## MgInSe2I [P2/m]
GGA-PBEsol results
unit-cell parameter a: 4.514 Å
length of lattice vector b: 3.921 Å
cell parameter along the c axis: 8.159 Å
D_calc: 4.970 g cm⁻³
nearest-neighbor distance averaged over all atoms: 2.681 Å
β angle of the conventional unit cell: 101.2 degrees

## Ge4ScBi3Te10 [Pm]
LAK results
electron effective mass: 0.16 m_e

## SnO (tin(II) oxide) [Pmn21]
r2SCAN meta-GGA results
calculated band gap: 1.70 eV
expt.: SnO (P4/nmm): band gap 0.7 eV (indirect, optical absorption)

## ordered W0.5Mo0.5Se2 [Pmmn], +0.5% [010] uniaxial strain
MACE-MPA-0+D3(BJ) (machine-learned potential) results
E_strain: 0.104 meV atom⁻¹
σ_uniaxial (tensile > 0): 0.334 GPa